Task: estimate the DFT-HSE06 result for a neutral Sr vacancy (V_Sr) in CuMg₃Sr (P2₁/m) (calculated in a cell of 60 atoms).
Answer: density of states within about 0.4 eV of the Fermi level 0.462 states/eV per atom